{"compound": "indium aluminum phosphide In3Al2P5", "space_group": "Cm, No. 8", "system": "(010)-oriented surface, 6.1 Å thick", "method": "PBEsol", "CBM depth below vacuum [eV]": 4.9}
{"compound": "In2AlNP2", "space_group": "Imm2, No. 44", "system": "(010)-oriented surface, 9.8 Å thick", "method": "LDA", "CBM depth below vacuum [eV]": 4.7}
{"compound": "SmOF", "space_group": "Pnma, No. 62", "system": "(001)-oriented surface, 3.4 Å thick", "method": "PBEsol", "CBM depth below vacuum [eV]": 5.0}
{"compound": "SnPS3", "space_group": "R-3, No. 148", "system": "free-standing 2D crystal, 3-layer slab", "method": "r²SCAN", "CBM depth below vacuum [eV]": 4.1}
{"compound": "scandium silver fluoride ScAgF4", "space_group": "P21/c, No. 14", "system": "(010)-oriented surface, 10.3 Å thick", "method": "HSE06", "CBM depth below vacuum [eV]": 3.5}
{"compound": "thallium indium fluoride TlInF3", "space_group": "C2/m, No. 12", "system": "(010)-oriented surface, 6.5 Å thick", "method": "PBEsol", "CBM depth below vacuum [eV]": 3.6}
{"compound": "Ca2MgO3", "space_group": "P-3m1", "system": "(11-20) surface, 8.1 Å film", "method": "sX-LDA", "CBM depth below vacuum [eV]": 1.6}
{"compound": "Ca4InSb", "space_group": "P4/mmm", "system": "(101) surface, 17.2 Å film", "method": "HSE06", "remark": "doubtful: this k-mesh is coarse for a metal", "CBM depth below vacuum [eV]": 2.3}
{"compound": "BaCuSeF", "space_group": "P4/nmm", "system": "(100) surface, 6.2 Å film", "method": "vdW-DF2", "CBM depth below vacuum [eV]": 2.6}
{"compound": "Mg2Cd3S2Se3", "space_group": "Cm, No. 8", "system": "(010)-oriented surface, 4.2 Å thick", "method": "r²SCAN", "CBM depth below vacuum [eV]": 3.5}
{"compound": "Mg2NF", "space_group": "I41/amd, No. 141", "system": "(110)-oriented surface, 8.9 Å thick", "method": "r2SCAN+D3(BJ)", "CBM depth below vacuum [eV]": 2.9}
{"compound": "Y2SSeH2", "space_group": "P-3m1, No. 164", "system": "(11-20)-oriented surface, 9.4 Å thick", "method": "HISS", "CBM depth below vacuum [eV]": 2.5}
{"compound": "Li6UO6", "space_group": "R-3m", "system": "(10-11) surface, 10.3 Å film", "method": "HISS+SOC", "CBM depth below vacuum [eV]": 1.3}
{"compound": "AcBr2I", "space_group": "Cmcm", "system": "(001) surface, 9.5 Å film", "method": "r²SCAN", "CBM depth below vacuum [eV]": 3.1}
{"compound": "rubidium bismuth bromide RbBi2Br7", "space_group": "P-1, No. 2", "system": "(010)-oriented surface, 9.1 Å thick", "method": "HISS", "CBM depth below vacuum [eV]": 3.8}
{"compound": "zirconium palladium selenide Zr2PdSe6", "space_group": "C2/m, No. 12", "system": "(100)-oriented surface, 9.9 Å thick", "method": "WC", "CBM depth below vacuum [eV]": 4.9}
{"compound": "Pb4GeTe5", "space_group": "I4, No. 79", "system": "(110)-oriented surface, 14.2 Å thick", "method": "HSEsol", "CBM depth below vacuum [eV]": 3.3}
{"compound": "intermetallic BaMgBi2", "space_group": "P4/nmm, No. 129", "system": "(100)-oriented surface, 4.7 Å thick", "method": "r²SCAN", "CBM depth below vacuum [eV]": 2.9}
{"compound": "LiBi3O4At2", "space_group": "Amm2, No. 38", "system": "(110)-oriented surface, 7.9 Å thick", "method": "PBEsol", "CBM depth below vacuum [eV]": 3.3}
{"compound": "BiPO4", "space_group": "Cmcm, No. 63", "system": "(100)-oriented surface, 7.0 Å thick", "method": "PBEsol", "CBM depth below vacuum [eV]": 4.2}
{"compound": "Cd3SSeTe", "space_group": "Cc, No. 9", "system": "(010)-oriented surface, 3.8 Å thick", "method": "HSE06", "CBM depth below vacuum [eV]": 3.4}
{"compound": "palladium tin selenide PdSnSe4", "space_group": "C2/m, No. 12", "system": "free-standing 2D crystal, 4-layer slab", "method": "LDA", "CBM depth below vacuum [eV]": 5.3}
{"compound": "lithium strontium arsenide LiSrAs", "space_group": "Pnma, No. 62", "system": "(010)-oriented surface, 6.7 Å thick", "method": "PBEsol+D3", "CBM depth below vacuum [eV]": 1.7}
{"compound": "InClBr2", "space_group": "P1", "system": "sheet, 1 layer", "method": "HSE06+D3", "CBM depth below vacuum [eV]": 3.8}
{"compound": "rubidium manganese mercury chloride Rb2MnHgCl6", "space_group": "R-3, No. 148", "system": "(11-20)-oriented surface, 10.9 Å thick", "method": "r2SCAN+rVV10", "remark": "not the ground state", "CBM depth below vacuum [eV]": 4.2}
{"compound": "In4P3As", "space_group": "P3m1, No. 156", "system": "(11-20)-oriented surface, 10.5 Å thick", "method": "PBEsol+D3(BJ)", "CBM depth below vacuum [eV]": 4.0}
{"compound": "CdZn3Se2Te2", "space_group": "R3m, No. 160", "system": "(11-20)-oriented surface, 4.2 Å thick", "method": "vdW-DF3-opt1", "CBM depth below vacuum [eV]": 3.6}
{"compound": "Mo2SSeTe2", "system": "neutral Mo vacancy (next to 1 S, 2 Se and 3 Te) in a sheet, supercell size: 36 atoms", "method": "r²SCAN", "remark": "doubtful", "CBM depth below vacuum [eV]": 4.8}
{"compound": "SnAt2", "system": "In on the Sn site in a sheet, substituted fraction x = 1/12", "method": "PBEsol", "CBM depth below vacuum [eV]": 4.7}
{"compound": "scandium sulfide Sc2S3", "space_group": "C2/c, No. 15", "system": "(010)-oriented surface, 16.3 Å thick", "method": "PBEsol", "CBM depth below vacuum [eV]": 4.5}
{"compound": "mercury gallium selenide HgGa2Se2", "system": "film with its surfaces parallel to the (010) planes, ~9 Å thick ({11-20} of the parent hexagonal lattice), outermost Se replaced by Te", "method": "LDA", "CBM depth below vacuum [eV]": 4.4}
{"compound": "HNiOCl", "space_group": "R3m, No. 160", "system": "(010)-oriented surface, 8.1 Å thick", "method": "PBEsol", "CBM depth below vacuum [eV]": 5.6}